Simulation summary

[harmonic transition-state theory on rev-vdW-DF2] RuCl(CO)* fragmentation step giving RuCl* + CO* on a RuAl(110) slab with an Al/Ru mixed termination (remark: this method missed its lab check on barriers; the barrier may be too low, as DFT didn't follow the whole path; an earlier saddle may be higher): log10 of the rate constant of the forward reaction in s⁻¹ at 200 °C = 9.0, log10 of the rate constant of the forward reaction in s⁻¹ at 300 °C = 9.8, log10 of the rate constant of the forward reaction in s⁻¹ at 400 °C = 10.4, log10 of the reverse rate constant in s⁻¹ at 300 °C, per site at unit coverages = 5.9
[harmonic transition-state theory on r2SCAN+rVV10//rev-vdW-DF2] splitting of adsorbed H₂ into 2 adsorbed hydrogen atoms on the ruthenium (0001) surface carrying 9.8 NH species per square nanometer, A = 1.02 nm² (remark: the same calculation in rev-vdW-DF2 missed its lab check on clean surfaces' barriers; the layer rearranges into a higher form than its reference, and a lower one may exist; getting through the layer probably has a higher barrier): log10 of the rate constant of the forward reaction in s⁻¹ at 200 °C = 12.4, log10 of the rate constant of the forward reaction in s⁻¹ at 300 °C = 12.1, log10 of the rate constant of the forward reaction in s⁻¹ at 400 °C = 12.0, log10 of the reverse rate constant in s⁻¹ at 300 °C, per site at unit coverages = 9.9, log10 of the probability of reaction per impinging gas molecule at 300 °C, provided the layer does not block it = -0.4
[harmonic transition-state theory on optB88-vdW//rev-vdW-DF2] the reaction HCOOH* → HCOO* + H* on Pt(111) (remark: the same calculation in rev-vdW-DF2 missed its lab check on barriers): log10 of the rate constant of the forward reaction in s⁻¹ at 200 °C = 8.2, log10 of the rate constant of the forward reaction in s⁻¹ at 300 °C = 9.0, log10 of the rate constant of the forward reaction in s⁻¹ at 400 °C = 9.5, log10 of the reverse rate constant in s⁻¹ at 300 °C, per site at unit coverages = 8.3, log10 of the reaction probability per gas-surface collision at 300 °C = -2.0
[harmonic transition-state theory on optB88-vdW//rev-vdW-DF2] reaction Mo(CH2CHCH2)Cp(CO)2* → Mo(CH2CHCH2)(CO)2* + (Cp)* on Mo(321) (remark: the same calculation in rev-vdW-DF2 missed its lab check on barriers; an adsorbate's ring lies on the surface, and has nearly left its metal): log10 of the rate constant of the forward reaction in s⁻¹ at 200 °C = 8.4, log10 of the rate constant of the forward reaction in s⁻¹ at 300 °C = 9.3, log10 of the rate constant of the forward reaction in s⁻¹ at 400 °C = 9.9
[harmonic transition-state theory on RPBE//rev-vdW-DF2] reaction Al(hfac)I2* → AlI2* + hfac* on Al/Cu-terminated η2-CuAl(001) (axes b < c < a), hfac: hexafluoroacetylacetonate (remark: DFT didn't follow the whole path): log10 of the rate constant of the forward reaction in s⁻¹ at 200 °C = 9.5, log10 of the rate constant of the forward reaction in s⁻¹ at 300 °C = 10.2, log10 of the rate constant of the forward reaction in s⁻¹ at 400 °C = 10.7, log10 of the reverse rate constant in s⁻¹ at 300 °C, per site at unit coverages = 8.3, log10 of the reaction probability per gas-surface collision at 300 °C = -2.3
[harmonic transition-state theory on RPBE//rev-vdW-DF2] the reaction OCHCH2CO* → OCCH2CO* + H* on Ir(100): log10 of the rate constant of the forward reaction in s⁻¹ at 200 °C = 10.5, log10 of the rate constant of the forward reaction in s⁻¹ at 300 °C = 11.0, log10 of the rate constant of the forward reaction in s⁻¹ at 400 °C = 11.3, log10 of the reverse rate constant in s⁻¹ at 300 °C, per site at unit coverages = 5.3
[harmonic transition-state theory on r2SCAN+rVV10//rev-vdW-DF2] reaction Rh(CH2CHCH2)* → Rh* + CH2CHCH2* on Al/Rh-terminated RhAl(110) precovered with 3.0 Cl per nm², A = 1.01 nm² (remark: the same calculation in rev-vdW-DF2 missed its lab check on clean surfaces' barriers; the layer rearranges into a higher form than its reference, and a lower one may exist; DFT didn't follow the whole path): log10 of the rate constant of the forward reaction in s⁻¹ at 200 °C = 1.5, log10 of the rate constant of the forward reaction in s⁻¹ at 300 °C = 3.5, log10 of the rate constant of the forward reaction in s⁻¹ at 400 °C = 4.9
[harmonic transition-state theory on RPBE//rev-vdW-DF2] the reaction Hf(HCl)(NH)Cl3* → Hf(NH)Cl3* + HCl* on Hf/N-terminated HfN(100) (remark: freeing the products takes more than this barrier; only an estimate, as no saddle converged; a reactant or product has no intact minimum): log10 of the rate constant of the forward reaction in s⁻¹ at 200 °C = 11.8, log10 of the rate constant of the forward reaction in s⁻¹ at 300 °C = 11.9, log10 of the rate constant of the forward reaction in s⁻¹ at 400 °C = 11.9
[harmonic transition-state theory on rev-vdW-DF2] splitting of surface-bound SiClI into surface-bound SiI and one chlorine adatom on the nickel/silicon-terminated (010) face of NiSi (b the shortest axis, c the longest) (remark: this method missed its lab check on barriers): log10 of the rate constant of the forward reaction in s⁻¹ at 200 °C = 6.1, log10 of the rate constant of the forward reaction in s⁻¹ at 300 °C = 7.3, log10 of the rate constant of the forward reaction in s⁻¹ at 400 °C = 8.1, log10 of the reverse rate constant in s⁻¹ at 300 °C, per site at unit coverages = 5.7
[harmonic transition-state theory on r2SCAN+rVV10//rev-vdW-DF2] TaN(101̄1) surface reaction Ta(CH₃O)₄(NH)* → Ta(CH₃O)₄N* + H* (ε phase, N-terminated slab) (remark: the same calculation in rev-vdW-DF2 missed its lab check on barriers): log10 of the rate constant of the forward reaction in s⁻¹ at 200 °C = 5.0, log10 of the rate constant of the forward reaction in s⁻¹ at 300 °C = 6.5, log10 of the rate constant of the forward reaction in s⁻¹ at 400 °C = 7.5, log10 of the reverse rate constant in s⁻¹ at 300 °C, per site at unit coverages = -2.7
[harmonic transition-state theory on optB88-vdW//rev-vdW-DF2] Al(CH₃CH(CH₂)CH₃)2(C5H5)_ads → Al(CH₃CH(CH₂)CH₃)2_ads + C5H5_ads on the Al-terminated Ni₂Al₃ (101̄1) surface (remark: the same calculation in rev-vdW-DF2 missed its lab check on barriers; an adsorbate's ring lies on the surface, and has nearly left its metal): log10 of the rate constant of the forward reaction in s⁻¹ at 200 °C = 9.9, log10 of the rate constant of the forward reaction in s⁻¹ at 300 °C = 10.4, log10 of the rate constant of the forward reaction in s⁻¹ at 400 °C = 10.8
[harmonic transition-state theory on rev-vdW-DF2] *HCHO → *HCO + *H on Rh(111) predosed with chlorine to 6.0 atoms nm⁻², A = 1.01 nm² (remark: this method missed its lab check on clean surfaces' barriers): log10 of the rate constant of the forward reaction in s⁻¹ at 200 °C = 11.2, log10 of the rate constant of the forward reaction in s⁻¹ at 300 °C = 11.3, log10 of the rate constant of the forward reaction in s⁻¹ at 400 °C = 11.4, log10 of the reverse rate constant in s⁻¹ at 300 °C, per site at unit coverages = 6.9